monoclinic HfO2 (P2_1/c, monoclinic), Sn_Hf–V_O center, O site in a shell of 3 Hf, mean radius 2.08 Å, charge states +1 and 0 with net moments of 1 μB and 0 μB respectively | DD-r2SCAN (remark: one charge is never the lowest (negative U); such values missed their lab check) | spectral width of the emission at T = 0 K (e⁻ capture, initial q = +1): 0.49 eV
a-In2O3, O atom (neighbours In at 2.07 Å (which has 4 O), In at 2.11 Å (5 O), In at 2.16 Å (6 O); 2.58 Å from the defect) at an O vacancy (charge 0; the missing O was bonded to 3 In; nearest metals In at 1.7 Å, In at 2.1 Å, In at 2.3 Å, In at 3.3 Å and In at 4.0 Å), 1 eV broadening applied, energy calibrant: measured ZnO peak | r2SCAN with half a core hole (remark: not checked against measurements; a learned potential made the glass; the structure isn't a minimum in HSE06; it may ionize in a larger cell) | oxygen K-edge photoabsorption cross section at peak 1 of 3: 0.98 Mb | O K-edge XAS peak cross-section (peak 2 of 3): 0.91 Mb | O K-edge absorption cross section at the 3rd of 3 peaks: 0.80 Mb